Q: What does G0W0@r2SCAN (with r2SCAN's spin-orbit coupling added) give for InP?
A: The calculated excess of the least direct gap over the band gap by G0W0 with spin-orbit coupling is 0.00 eV.